DFT results

We ran DFT (LDA) on an atomically thin sheet of rhombohedral GeP [R-3m] (4L) and found that its electron work function is 4.78 eV. We ran DFT-PBEsol on Sn-site Sb (Sb_{Sn}) (site 1 of 2) in tetragonal Sn₆Ru₄Gd [I-42m] (Sb doping level: 16.7%) and found that its cell parameter a is 6.804 Å, its lattice constant c is 9.813 Å, its average distance from the impurity site to the 4 nearest atoms is 2.603 Å and its relative change in volume per atom is -0.280 %. We ran DFT-PBEsol on a neutral Mn vacancy in a sheet of Mn2GeI6 (36-atom cell, from the pure elements) (remark: not the ground state) and found that its formation energy is 1.34 eV. We ran DFT-r2SCAN on O substituting for F in RbCuFCl2 [I4/mcm] (1 in 6) and found that its DOS within ~0.4 eV of E_F is 0.269 states/eV per atom. When monoclinic Sn₂NiIr₇Ge₂ [Cm] is calculated with DFT-r2SCAN, the formation enthalpy is -0.04 eV per atom. When the (11-20) face of hexagonal AlInCr₄C₂ [P-6m2] (thickness t = 7.2 Å) is calculated with BEEF-vdW (remark: doubtful), the electron work function is 4.25 eV. When Zn-site In (In_{Zn}) (9-fold site) in hexagonal Sn₂Zn₃Pt₂ [P6₃/mmc] (1 of 18 replaced) is calculated with rMS-RPBEl, the DOS within ~0.4 eV of E_F is 0.263 states/eV per atom. When the (11-20) face of rhombohedral MoZnF₆ [R-3] (thickness t = 5.2 Å) is calculated with DFT-HSE06, the calculated VBM–CBM gap is 3.47 eV. We ran DFT-PBEsol on In-site Zn (Zn_{In}) in tetragonal InCd₃ [P4/mmm] (biaxial ε_∥ = +0.8% on (001), 12.5% Zn) and found that its cell parameter a is 4.482 Å, its lattice constant c is 4.369 Å, its average distance from the impurity site to the 12 nearest atoms is 3.063 Å and its relative change in volume per atom is -0.853 %. We ran MACE-MPA-0 (machine-learned potential) on orthorhombic Pd₂SrAs₃P [Imm2] (remark: doubtful: the cell and its end members may not have kept one structure) and found that its formation energy referenced to the I4/mmm phases of SrPd₂P₄ and SrPd₂As₄ is 0.569 meV per atom. We ran DFT-r2SCAN on Mg2Hg4S2TeSe3 [P1] (remark: doubtful) and found that its harmonic mean of the directional hole effective masses is 0.191 m0. We ran DFT-HSE06 on the (010) face of orthorhombic AlY₄Se₂ [Cmcm] (thickness t = 13.2 Å) and found that its electron work function is 2.94 eV. We ran MACE-MPA-0 (machine-learned potential) on tetragonal Sn₂PdRuTa₂ [I-42d] and found that its volume is 19.9 Å³ per atom. We ran GAM on tetragonal Co₃Ir₂ [I4/mmm] and found that its magnetization M is 1.15 μB/atom. When the (110) face of tetragonal SnPb₃Se₄ [P4/mmm] (thickness t = 15.1 Å) is calculated with DFT-PBEsol, the calculated VBM–CBM gap is 0.24 eV. When the (11-20) surface of Co5Pd3 [R3m] (5.2 Å film) is calculated with r²SCAN+rVV10, the electron work function is 4.57 eV. When the (110) face of tetragonal PtTi [P4/mmm] (thickness t = 17.7 Å) is calculated with PET-MAD-S 1.6 (machine-learned potential), the surface energy σ is 2.18 J m⁻². We ran AM05 on cubic PdCo₄Zr [F-43m] and found that its DOS within ~0.4 eV of E_F is 1.336 states/eV per atom, its degree of spin polarisation around E_F is -67.10 % and its maximum local spin moment is 1.391 Bohr magnetons. When the (11-20) face of rhombohedral SnGe₄Se₂Te₃ [R3m] (thickness t = 8.3 Å) is calculated with DFT-r2SCAN, the electron affinity is 4.06 eV. When the (11-20) face of hexagonal BiAgBa [P-6m2] (thickness t = 4.9 Å) is calculated with DFT-r2SCAN, the electron affinity is 2.73 eV. We ran DFT-r2SCAN on the (10-11) face of trigonal Os₂SrO₆ [P-31m] (thickness t = 6.8 Å) and found that its calculated VBM–CBM gap is 0.24 eV. We ran DFT-r2SCAN on a neutral Ta monovacancy (V_{Ta}) (next to 1 Ni and 3 Ru) in rhombohedral NiRuTa₂Si₂ [R3m] (relative to the pure elements, supercell of 24 atoms) and found that its formation energy is 3.01 eV. When Co-site Cu (Cu_{Co}) in tetragonal CoIrW₂ [P4/mmm] (1 of 8 replaced) is calculated with optB86b-vdW (remark: doubtful: it includes the strain energy of another functional's geometry), the energy of substitution is 0.81 eV. We ran DFT-HSE06 on the (100) surface of Fr2SnI4 [I4/mmm] (15.3 Å film) and found that its calculated direct band gap is 1.760 eV.